First-principles data

AlMe2(OiPr) adsorbed on Si(111), with one Cl on each top Si atom, coverage 0.87 per nm², intact by r2SCAN+rVV10 (remark: at best metastable, as a reacted form is lower in r2SCAN+rVV10) => shortest nonbonded distance from adsorbate Al to surface Cl 3.33 Å